Computed values

* perovskite ZrCaS3: hybrid DFT (HSE06) calculated direct gap Eg^dir 2.02 eV, calculated band gap with SOC 2.00 eV